Task: estimate the GGA-PBE result for CrTaO4 in I41md (under biaxial strain of +3% in the (001) plane, other dimensions fixed).
Answer: maximum local spin moment 3.019 μB